DFT results

Crystal & Space group & Case & expt. & Theory & Remark & γ$_{surf}$ [J m-2] \\
\hline
(010) In$_4$P$_3$As surface & Cm & 10.5 Å thick film & - & PET-MAD-S 1.6 (machine-learned potential) & - & 0.60 \\
MgAlB4 & Immm & (100) surface, 4.6 Å film & - & DFT (LDA) & doubtful: it includes the strain energy of another functional's geometry & 2.87 \\
(11$\bar{2}$0) CaZn$_2$Sb$_2$ surface & P$\bar{3}$m1 & 8.8 Å thick film & - & DFT-PBEsol & - & 0.54 \\
(010) Ni$_2$GeSi surface & Pmc2$_1$ & 11.5 Å thick film & - & PET-OMat-S (machine-learned potential) & - & 1.79 \\
(101) PdPb$_2$ surface & I4/mcm & 4.4 Å thick film & - & DFT-PBEsol & - & 0.64 \\
(100) Ag$_2$GeS$_3$ surface & Cmc2$_1$ & 17.5 Å thick film & - & DFT (LDA) & doubtful: it includes the strain energy of another functional's geometry & 0.28 \\
(11$\bar{2}$0) Cd$_4$As$_2$S surface & P3m1 & 8.9 Å thick film & - & DFT-PBE & doubtful: it includes the strain energy of another functional's geometry & 0.19 \\
(11$\bar{2}$0) Ti$_2$CN surface & R$\bar{3}$m & 6.0 Å thick film & - & DFT-r2SCAN & - & 3.39 \\
BiSbSe3 & Cc & (010) surface, 14.9 Å film & - & DFT-PBEsol & - & 0.18 \\
(010) TaW surface & Cmmm & 11.5 Å thick film & - & MACE-MPA-0 (machine-learned potential) & - & 2.79 \\
(11$\bar{2}$0) InAl$_2$Sb$_3$ surface & P3m1 & 4.5 Å thick film & - & PET-MAD-S 1.6+D3(BJ) (machine-learned potential) & - & 0.59 \\
zirconia (ZrO$_2$) & P4$_2$/nmc & (100) slab, 3.6 Å thick film & ZrO2 (tetragonal, P42/nmc): mean surface energy 0.9 J/m² (powder, nanostructure, surface enthalpy, nanocrystalline, area from XRD crystallite size, oxide melt solution calorimetry) & DFT-PBEsol & - & 0.95 \\
Sr & Im-3m & (110) surface, 13.2 Å film & - & PW91 & doubtful: it includes the strain energy of another functional's geometry & 0.36 \\
(11$\bar{2}$0) ScZnInO$_4$ surface & R3m & 8.5 Å thick film & - & DFT-PBEsol & - & 1.12 \\
platinum (Pt) & - & (001) slab, 6.0 Å thick film & Pt (Fm-3m): mean surface energy 2.28 J/m² (polycrystal) & EAM (force field) & - & 2.15 \\
chalcopyrite CuGaSe2 & I-42d & (110) surface, 5.9 Å film & - & WC & - & 0.43 \\
zirconium germanate (ZrGeO$_4$) & I$\bar{4}$m2 & (100) slab, 5.8 Å thick film & - & DFT-PBEsol & doubtful: it includes the strain energy of another functional's geometry & 0.82 \\
(010) W$_2$GeSi$_3$ surface & Amm2 & 6.9 Å thick film & - & DFT-PBEsol & - & 2.35 \\
Li2GaPTe & P4/mmm & (110) surface, 7.6 Å film & - & r2SCAN+D3(BJ) & doubtful: it includes the strain energy of another functional's geometry & 0.51 \\
magnesium oxide (MgO) & - & (001) slab, 8.4 Å thick film & surface energy 1.15 J/m² (rock-salt, (001) face) & PET-OMat-S+D3(BJ) (machine-learned potential) & - & 1.37 \\
(0001) Mn$_3$Sn surface & P6$_3$/mmc & 4.3 Å thick film & - & DFT-r2SCAN & doubtful: it includes the strain energy of another functional's geometry & 0.78 \\
(10$\bar{1}$0) Sn$_2$CGe surface & P6$_3$mc & 6.8 Å thick film & - & PET-OMat-S (machine-learned potential) & - & 0.55 \\
(100) Zn$_3$STe$_2$ surface & I$\bar{4}$m2 & 6.3 Å thick film & - & DFT-PBEsol & doubtful: it includes the strain energy of another functional's geometry & 0.37 \\
(10$\bar{1}$0) alpha-hafnium surface & - & 16.6 Å thick film & - & MACE-MPA-0 (machine-learned potential) & - & 1.83 \\